DFT results

rhombohedral MgHf(BO3)2 (R-3, no. 148) was studied in HSE06 hybrid DFT, where its calculated band gap equals 6.8 eV. Within HSE06 hybrid DFT, tetragonal MgCdZn2Te4 (I-42m, no. 121) is found to have a calculated band gap of 2.2 eV.